V2ZnN (R-3m, no. 166)
functional: optB88-vdW
calculated band gap E_g: 0.0 eV

La2LuScO6 (P21/c)
functional: MACE-MPA-0+D3(BJ) (machine-learned potential)
atomic volume: 14 A^3/atom